Calculated properties

Task: estimate the r2SCAN+rVV10 result for SbBSeS3 (space group P-1).
Answer: theoretical least direct gap 1.46 eV

Task: estimate the r²SCAN result for FeIn2Te4 (space group Cm).
Answer: energy above competing phases 52 meV/atom and cohesive energy 2.96 eV/atom

Task: estimate the r2SCAN+rVV10 result for Sc2SnS4 (space group P2/m).
Answer: net moment 0.00 μB/atom

Q: What does r²SCAN give for Be2SiON2 (space group Pmc21)?
A: The bulk modulus is 232 GPa.

Q: What does r²SCAN give for RbSrLuTeO6 (space group F-43m)?
A: The bulk modulus is 145 GPa.

Task: estimate the r²SCAN result for Co4PdS5 (space group I-4).
Answer: largest atomic moment 2.02 μB, magnetisation 0.00 T, size of the spin polarisation at Fermi level 0.00 % and lead of parallel spins over the best other order -70 meV per magnetic atom

Task: estimate the HSE06 with spin-orbit coupling result for Ge2Sb4Te3 (space group P-3m1).
Answer: band gap by HSE06 with spin-orbit coupling 0.00 eV

Task: estimate the HSE06 result for PtWO4 (space group Cmmm).
Answer: net moment 0.00 μB/atom

Task: estimate the derived from the RPA on the spins' coupling (on r2SCAN+U's orbitals) result for LiV2OF7 (space group C2/m).
Answer: lead of the best antiparallel order over parallel spins by the RPA 59 meV per magnetic atom

Task: estimate the r²SCAN result for Ti2Ga2N (space group P-3m1).
Answer: theoretical band gap 0.00 eV

Task: estimate the PBEsol+DMFT at 600 K with a fixed double counting, paramagnetic result for MnFe3B2 (space group Pmmn).
Answer: paramagnet's gap by DMFT 0.0 eV, instantaneous local moment by DMFT 2.45 μB and lasting local moment by DMFT 1.96 μB

Q: What does r²SCAN give for Sr2LaScO5 (space group P1)?
A: The net moment is 0.00 μB/atom.

Q: What does r²SCAN give for RaSnWO6 (space group Pnma)?
A: The net moment is 0.00 μB/atom.

Task: estimate the HSE06 result for RbRaAs (space group Pnma).
Answer: theoretical band gap 1.05 eV

Task: estimate the r2SCAN+rVV10 result for Tl3Co(OH)12 (space group R-3).
Answer: energy of formation -1.03 eV/atom

Task: estimate the r²SCAN result for Sc2In2N3 (space group P4/mmm).
Answer: energy of formation -0.99 eV/atom